Computed values

Al(C2H5)3(ads) on θ-CuAl2(001) (Al-term., 4.1 C2H5/nm² preadsorbed), cell cross-section 1.46 nm^2 | rev-vdW-DF2 (remark: the surface itself rearranges) | length of the longest Al-C bond within the adsorbed species: 1.99 Å | longest intra-adsorbate C-C bond length: 1.54 Å